DFT results

cassiterite (SnO2), Nb-for-Sn substitution (Nb_Sn), charge +1, atom: O with 1 Nb at 1.99 Å and 2 Sn at 2.11 to 2.12 Å, 2.0 Å from the defect by HSE06 ΔSCF on r2SCAN geometries (remark: such values missed their lab check) => core-level O 1s binding-energy shift (relative to the perfect crystal) 0.49 eV
InGaZnO4 (amorphous, bare surface), O atom (bonded to C, and to Zn of the surface) of intact adsorbed CO2, adsorbate coverage of 0.86 per nm² by HSE06 ΔSCF on r2SCAN+rVV10 geometries (remark: not checked against measurements; one small patch, and a learned potential made the glass; a bond of the surface opens) => core-level O 1s binding-energy shift (relative to O bonded to C in gaseous CO2) -3.43 eV
amorphous In-Ga-Zn oxide (In:Ga:Zn = 10:1:1), O atom (neighbours Ga at 1.87 Å (which has 4 O), In at 2.09 Å (5 O), In at 2.10 Å (4 O); 2.35 Å from the defect) at an O vacancy (charge 0; the missing O was bonded to 3 In; nearest metals In at 1.7 Å, In at 2.1 Å, In at 2.1 Å, In at 3.1 Å and In at 3.6 Å) by r2SCAN ΔSCF (remark: not checked against measurements; a learned potential made the glass) => core-level O 1s binding-energy shift (relative to its element's mean in the defect-free film) 0.20 eV
hexagonal GeO2, Mg-for-Ge substitution (Mg_Ge), charge -2, atom: O with 1 Ge at 1.69 Å and 1 Mg at 1.93 Å, 1.9 Å from the defect by PBEsol ΔSCF on r2SCAN geometries (remark: such values missed their lab check) => core-level O 1s binding-energy shift (relative to the perfect crystal) -3.08 eV
a-HfO2-coated a-InGa3Zn2O8, O atom (bonded to 1 Zn at 2.06 Å and 3 Hf at 2.15 to 2.20 Å; 4.7 Å from the defect's centre; 2.6 Å into the amorphous HfO2 from the interface) at an O vacancy (charge +2; 5.8 Å into the amorphous HfO2 from the interface) in a stack by HSE06 ΔSCF (remark: atoms' shifts narrowly missed their lab check; one small model of the interface; includes this model's interface dipole) => core-level O 1s binding-energy shift (relative to the mean line inside the amorphous InGa3Zn2O8 without the defect) 0.16 eV
sandwich of non-crystalline Al2O3 between TiN(001) slabs (oxygen content raised by 5.2 atoms per nm²), added O atom (bonded to 5 Ti at 2.06 to 2.25 Å; in the electrode's outer plane) at O on N's site (in the electrode's outer plane) in a stack by PBEsol ΔSCF on r2SCAN geometries (remark: atoms' shifts narrowly missed their lab check; one small model of the interface; the stack has a lower, rebuilt form; the shift's zero is unsure by a few tenths of an eV) => core-level O 1s binding-energy shift (relative to the mean line 3 to 5.5 Å from the metal in the amorphous Al2O3 without the defect) -0.15 eV, initial-state part of the O 1s shift (relative to the mean line 3 to 5.5 Å from the metal in the amorphous Al2O3 without the defect) 1.61 eV, final-state (screening) part of the O 1s shift (relative to the mean line 3 to 5.5 Å from the metal in the amorphous Al2O3 without the defect) -1.76 eV
sandwich of non-crystalline HfO2 between TiN(001) slabs (oxygen content raised by 5.2 atoms per nm²), added O atom (bonded to 2 Hf at 1.88 to 1.95 Å with an angle of 137°; 4.3 Å into the amorphous HfO2 from the electrode's outer plane) at interstitial O (4.3 Å into the amorphous HfO2 from the electrode's outer plane) in a stack by r2SCAN ΔSCF (remark: atoms' shifts narrowly missed their lab check; one small model of the interface; the stack has a lower, rebuilt form; includes a wider rearrangement of the stack; atoms move off their sites; the shift's zero is unsure by a few tenths of an eV) => core-level O 1s binding-energy shift (relative to the mean line 3 to 5.5 Å from the metal in the amorphous HfO2 without the defect) -0.49 eV
dried amorphous SiO2, with strained, exposed Si and 1.4 free OH per nm², O atom (in CO; bonded to C) of reacted CO (inserted into a surface Si-O bond), coverage 0.69 per nm² by r2SCAN ΔSCF on r2SCAN+rVV10 geometries (remark: not checked against measurements; one small patch, and a learned potential made the glass; the surface is metastable, as it has a lower form; other products may be lower) => core-level O 1s binding-energy shift (relative to O bonded to C in gaseous CO) -4.57 eV, initial-state part of the O 1s shift (relative to O bonded to C in gaseous CO) -2.05 eV, final-state (screening) part of the O 1s shift (relative to O bonded to C in gaseous CO) -2.52 eV
monoclinic ZrO2 (space group P21/c), S-for-O substitution (S_O), charge 0, on the O site with 3 Zr at 2.05 to 2.16 Å, atom: O with 3 Zr at 2.04 to 2.28 Å, 2.8 Å from the defect by HSE06 ΔSCF on r2SCAN geometries (remark: such values missed their lab check) => core-level O 1s binding-energy shift (relative to the same site in the perfect crystal) -0.27 eV, core-level O 1s binding-energy shift (relative to the mean over O's sites in the perfect crystal) -0.52 eV
amorphous In-Ga-Zn oxide (In:Ga:Zn = 3:1:1), O atom (neighbours In at 2.13 Å (which has 5 O), Ga at 2.16 Å (5 O), In at 2.22 Å (5 O), In at 2.27 Å (5 O)), defect-free, quenched sample 2 by LAK ΔSCF on r2SCAN geometries (remark: not checked against measurements; a learned potential made the glass) => core-level O 1s binding-energy shift (relative to its element's mean in the defect-free film) 0.05 eV
monoclinic HfO2, P-for-Hf substitution (P_Hf), charge +1, atom: O with 1 P at 1.56 Å and 2 Hf at 2.26 to 2.27 Å, 1.6 Å from the defect by r2SCAN ΔSCF (remark: such values missed their lab check) => core-level O 1s binding-energy shift (relative to the same site in the perfect crystal) 2.25 eV, core-level O 1s binding-energy shift (relative to the mean over O's sites in the perfect crystal) 2.01 eV, initial-state part of the O 1s shift (relative to the same site in the perfect crystal) 1.64 eV, final-state (screening) part of the O 1s shift (relative to the same site in the perfect crystal) 0.61 eV
Si4O5N2/Si(001), O atom (bonded to 2 Si at 1.62 to 1.64 Å with an angle of 131°; 0.2 Å from the defect's centre; 3.2 Å into the amorphous Si4O5N2 from the interface) at an N vacancy (charge -1; 3.0 Å into the amorphous Si4O5N2 from the interface) in a stack by HSE06 ΔSCF (remark: atoms' shifts narrowly missed their lab check; one small model of the interface; atoms move off their sites) => core-level O 1s binding-energy shift (relative to the same atom without the defect) -0.02 eV
amorphous Si3N4 with NH2 and NH surface densities of 4.3 and 4.3 nm⁻², respectively, O atom (in C2H4O; bonded to C, and to Si of the surface) of reacted MeCHO (inserted into a surface Si-N bond), adsorbate coverage of 0.86 per nm² by HSE06 ΔSCF on r2SCAN+rVV10 geometries (remark: not checked against measurements; one small patch, and a learned potential made the glass; the surface is metastable, as it has a lower form; other products may be lower) => core-level O 1s binding-energy shift (relative to O bonded to C in gaseous MeCHO) -3.13 eV
Si(100)-(2×1), with one H on each dimer atom, O atom (in C7H7O; bonded to C, and to Si of the surface) of reacted benzaldehyde (turned into C7H7O (with H from the slab, on Si)), coverage 0.85 per nm² by r2SCAN ΔSCF on r2SCAN+rVV10 geometries (remark: not checked against measurements; other products may be lower) => core-level O 1s binding-energy shift (relative to O bonded to C in gaseous benzaldehyde) -1.10 eV, initial-state part of the O 1s shift (relative to O bonded to C in gaseous benzaldehyde) 0.51 eV, final-state (screening) part of the O 1s shift (relative to O bonded to C in gaseous benzaldehyde) -1.61 eV
bixbyite In2O3 (space group Ia-3), Te on O's site, charge 0, atom: O with 4 In at 2.10 to 2.57 Å and 1 Te at 2.68 Å, 2.7 Å from the defect by PBEsol ΔSCF on r2SCAN geometries (remark: such values missed their lab check) => core-level O 1s binding-energy shift (relative to the perfect crystal) -0.50 eV
clean Cu(111), O atom (bonded to S, and to 2 Cu of the surface) of intact adsorbed SO2, adsorbate coverage of 1.14 per nm² by PBEsol ΔSCF on r2SCAN+rVV10 geometries (remark: not checked against measurements) => core-level O 1s binding-energy shift (relative to O bonded to S in gaseous SO2, after adding the adsorbate-free surface's work function) -4.51 eV